Compound & Case & Theory & Remark & ¹⁷O quadrupolar coupling constant C_Q [MHz] & Asymmetry parameter of the nuclear quadrupole interaction \\
\hline
amorphous form of InGaZnO$_{4}$ & O atom (bonded to 2 In, 1 Ga and 1 Zn; 3.43 Å from the defect) at an O vacancy holding two H (charge +2; as one H on metal and a hydroxyl; the missing O was bonded to 1 In, 1 Ga and 1 Zn; nearest metals Zn at 1.9 Å, Ga at 2.0 Å, In at 2.5 Å, Ga at 2.7 Å and Ga at 3.1 Å) & r²SCAN & such values missed their lab check; a learned potential made the glass & 0.35 & 0.82 \\